When C15 Bi2Rb is calculated with DFT (LDA), the E_f is -0.36 eV per atom.
When T′-Nd2CuO4 (space group I4/mmm) (on the r2SCAN+U structure) is calculated with r2SCAN with its own U and V (remark: 4f levels left out), the computed VBM–CBM gap is 2.21 eV.